DFT results

Compound, Symmetry, Case, Method, Remark, Result
(11-20)-oriented NaCd₄As₃ surface, "R-3m, rhombohedral", 8.9-Å-thick slab, r2SCAN, -, surface energy 0.5 J/m²
Ca₃AuIn₃Ge₂, "P31m, trigonal", "neutral vacancy on the In sublattice, 27-atom cell, chemical potentials of the pure elements", SCAN+rVV10, doubtful: it includes the strain energy of another functional's geometry, formation energy 1.4 eV
MgZn5S3Te3, P3m1, "As substituting for S (site 1 of 3), 1 in 9", r2SCAN, -, lattice constant a 4.069 Å; lattice constant c 20.61 Å; mean distance from the doped site to its 4 nearest neighbours 2.440 Å; change in volume per atom 0.183 %
(010)-oriented CaNi₂In₂ surface, "C2/m, monoclinic", 11.9-Å-thick slab, LDA, doubtful: it includes the strain energy of another functional's geometry, surface energy 1.2 J/m²
TaCo₂P₂, "P-3m1, trigonal", "Te-for-P substitution, substituted fraction x = 1/12", r²SCAN+SOC, doubtful: it includes the strain energy of another functional's geometry, substitution energy 3.3 eV
Ni₃CuAl₂, "Cmmm, orthorhombic", "neutral vacancy on the Ni sublattice (next to 4 Al, 4 Cu and 4 Ni), 36-atom cell, chemical potentials of the pure elements", PET-OMat-S (machine-learned potential), -, formation energy 1.4 eV
PtAg2Cu3, R3m, "(11-20) surface, 8.1 Å film", HSE06, doubtful: it includes the strain energy of another functional's geometry, surface energy 1.3 J/m²
MgScCu₂, "Fm-3m, cubic", -, PBEsol, -, lowest optical phonon at the zone centre (negative if imaginary) 99.36 cm⁻¹
LaPtGe₂, "Cmcm, orthorhombic", -, PBEsol, -, volume 21 Å³ per atom
(101)-oriented Ta₂VMo₃ surface, "P4/mmm, tetragonal", 9.0-Å-thick slab, PBEsol, -, density of states within about 0.2 eV of the Fermi level 0.854 states/eV per atom
β-TaNO, -, "Re-for-Ta substitution, substituted fraction x = 1/8", r2SCAN, doubtful: two programs disagree under PBEsol, largest spin moment on one atom 1.507 μB
Ti5GaSb2, I4/mcm, "(101) surface, 6.9 Å film", HSE06, doubtful: it includes the strain energy of another functional's geometry, surface energy 1.7 J/m²
Ta4Nb3, R-3m, "(0001) surface, 6.6 Å film", PET-OMAD-S (machine-learned potential), -, surface energy 2.7 J/m²
TaMo3Se6Te2, P3m1, "Sb substituting for Mo (site 2 of 3), 1 in 9", SevenNet-l3i5 (machine-learned potential), doubtful: it includes the strain energy of another functional's geometry, substitution energy 2.9 eV
(100)-oriented BiSb₃Te₆ surface, "Imm2, orthorhombic", 8.7-Å-thick slab, HSE06, doubtful: it includes the strain energy of another functional's geometry, surface energy 0.0 J/m²
Pd₃CuGa₂, "P4/mmm, tetragonal", -, MACE-MPA-0 (machine-learned potential), without LO-TO splitting, highest zone-center phonon frequency 179 cm⁻¹
Sr₂NiO₃Cl, "P4/nmm, tetragonal", -, r2SCAN, -, density of states within about 0.4 eV of the Fermi level 0.261 states/eV per atom; spin polarisation near the Fermi level 53.72 %; largest spin moment on one atom 0.933 μB
In2Al3P4Sb, R3m, "(11-20) surface, 8.2 Å film", LAK, -, ionization potential 5.4 eV
D011 nickel trialuminide, -, "Si-for-Ni substitution, substituted fraction x = 1/8", HSE06, -, density of states within about 0.4 eV of the Fermi level 0.208 states/eV per atom
silver tetracyanoborate, "P-43m, cubic", "Cl-for-C substitution, Cl doping level: 6.25%", r²SCAN+D4, -, net spin moment of the cell 1 μB; largest spin moment on one atom 1.037 μB
Sc5ZrP6, C2/m, "neutral P vacancy (site 2 of 2), 36-atom cell, from the pure elements", LDA, doubtful: it includes the strain energy of another functional's geometry, formation energy 3.5 eV
TbIr3B2, P6/mmm, "C substituting for B, 1 in 12", PBEsol, -, density of states within about 0.4 eV of the Fermi level 1.289 states/eV per atom; spin polarisation near the Fermi level -74.06 %; net spin moment of the cell 36.18 μB; largest spin moment on one atom 5.897 μB
(100)-oriented Hf₄NiGe surface, "I422, tetragonal", 9.7-Å-thick slab, r2SCAN, -, computed band gap 0.0 eV
Sc2FePt, -, "(110) film, about 11 Å thick, with Ru for the outermost Fe", r2SCAN, doubtful, density of states within about 0.2 eV of the Fermi level 0.690 states/eV per atom
Rb2PdH4, P42/mnm, "(100) surface, 8.7 Å film", HISS, -, ionization potential 5.6 eV
(110)-oriented FePt₄Pd surface, "P4/mmm, tetragonal", 7.7-Å-thick slab, LDA, -, work function 5.7 eV
(100)-oriented CeTeCl surface, "P4/nmm, tetragonal", 4.4-Å-thick slab, r2SCAN, -, ionization potential 4.5 eV
TaNbO₅, "P4/nmm, tetragonal", -, RS-DDH, -, median energy of the optical transitions 8.733 eV
Sc3Pt2Ag3, P-62m, -, PBEsol, -, elastic constant C33 120.6 GPa; elastic constant C44 49.93 GPa; Poisson's ratio (Hill average) 0.338; longitudinal speed of sound in a polycrystal 4.135 km/s; transverse speed of sound in a polycrystal 2.046 km/s; elastic Debye temperature 259.4 K
InGe₆Te₈, "R-3, rhombohedral", "nanosheet, layer number N = 1", r²SCAN+rVV10, -, work function 5.2 eV
(100)-oriented YCu₄As₂ surface, "P4₂/mnm, tetragonal", 3.7-Å-thick slab, rMS-RPBEl, doubtful: it includes the strain energy of another functional's geometry, surface energy 1.1 J/m²
Li2O, Fm-3m, "(311) surface, 13.8 Å film", HISS, -, computed smallest direct gap 4.821 eV